First-principles data

| Crystal | Space group | Theory | Orbital moments (spins along c, Gd) [μB] | Orbital moments (spins along a, Gd) [μB] |
|---|---|---|---|---|
| tetragonal LiGdOSe | P4/nmm | r2SCAN with spin–orbit coupling | 0.018 | 0.015 |